We ran DFT (PBEsol) on the band of the antisymmetric N-H stretch of NH2 bonded to Si (the higher in wavenumber of 2 such; one mode per cell) at the reacting site after the step N-H* + MoO2Cl2 → N-MoO2Cl* + HCl on Si(100)-(2×1), with one NH2 and one H on each dimer, and every NH2 on the same side of the row (1.2 nm² cell) (remark: not checked against measurements; the product may have lower forms) and found that its surface-normal component of the infrared intensity per cell is 1.1 km/mol.

When the band of the antisymmetric Si-O stretch of O bonded to two Si (one mode per cell) at the reacting site after the step O-H* + SiH2I2 → O-SiH2I* + HI on amorphous SiO2 with 4.1 OH per nm² (1.5 nm² cell) is calculated with r2SCAN+rVV10 (remark: not checked against measurements; one small patch, and a learned potential made the glass; the product may have lower forms), the surface-normal component of the infrared intensity per cell is 130 km/mol.